## ZrGe2SiO8 [C2]
MACE-MPA-0 (machine-learned potential) results
cell volume per atom: 18.1 A^3/atom

## ScBiAl2O6 [P4/mmm]
hybrid DFT (HSE06) results
calculated min. direct gap: 4.091 eV

## Pt2Co3Ge2Si3 [P3m1]
DFT (PBEsol) results
magnetic moment per atom: 0.17 μB/atom

## LuYAl2O6 [R32], biaxial ε∥ = +1.5%, (10-10) plane
DFT (PBEsol) results
remark: doubtful: the cells may differ in a second way, such as a distortion that only some of them made, so their differences needn't come from the stated change
energy relative to the unstrained structure: 3.336 meV per atom
mean in-plane normal stress in the tension-positive convention: 4.376 GPa

## Ni2AuIn3 [Cmmm]
DFT-LDA results
density of states N(E) averaged over approximately EF ± 0.2 eV: 0.480 states/eV per atom

## Cu3In5 [Pm], biaxial ε∥ = -0.5%, (001) plane
PET-OMat-S (machine-learned potential) results
cell volume per atom: 20.6 A^3/atom

## Ca2SnZrO6 [Fm-3m]
MACE-MPA-0 (machine-learned potential) results
cell volume per atom: 13.9 A^3/atom

## Ti2N2ClBr [Pmm2], biaxial ε∥ = +1.5%, (001) plane
DFT-LDA results
lowest optical phonon frequency at Γ (imaginary shown as negative): 81.87 1/cm

## InGaO3 [R3c], [11-20] axis strained by +1.6%, remaining dimensions unchanged
DFT (PBEsol) results
energy relative to the unstrained structure: 2.792 meV per atom
axial stress under uniaxial loading (tensile positive): 4.990 GPa

## K2OsCl4Br2 [Imm2], at 2 GPa
DFT (PBE) results
cell volume per atom: 26.3 A^3/atom

## SiC4 [R3m]
PET-OMat-S (machine-learned potential) results
cell volume per atom: 7.6 A^3/atom

## ordered Zr0.25Ti0.75Si [Pmm2]
DFT (PBE) results
remark: doubtful: it includes the strain energy of another functional's geometry
ΔHf: -0.50 eV atom⁻¹

## YNiBi [F-43m], fixed YPtBi cell
DFT (PBEsol) results
compression modulus: 51 GPa

## Sc2SSe2, free-standing 2D crystal
DFT (PBE) results
ΔHf: -1.72 eV atom⁻¹

## MgAl2S2Se2 [R-3m], biaxial ε∥ = -1.6%, (0001) plane
PBE+D3(BJ) results
lowest optical phonon frequency at Γ (imaginary shown as negative): 40.21 1/cm

## WSSe, free-standing 2D crystal
hybrid DFT (HSE06) results
remark: doubtful
ionization potential: 6.16 eV